Calculated properties

CoNi7 (space group P-6m2); optPBE-vdW; density of states N(E) averaged over approximately EF ± 0.4 eV: 1.545 states/eV per atom; spin polarization ratio near the Fermi energy: -69.92 %; largest atomic spin magnetic moment: 1.736 μB
Y2RhNiAl, (100) film, about 8 Å thick (on the ordered crystal's own axes), with Zn for the outermost Al; DFT-HSE06; calculated energy band gap: 0.0 eV
PdNi2Zn3, film with its surfaces parallel to the (110) planes, thickness of about 8 Å, with substitution of the outermost Ni by Cu; DFT (LDA) (remark: doubtful); density of states N(E) averaged over approximately EF ± 0.2 eV: 0.405 states/eV per atom
LaGa4Al (110) surface (space group Cmcm), 4.3 Å thick; DFT-PBEsol; density of states N(E) averaged over approximately EF ± 0.2 eV: 0.462 states/eV per atom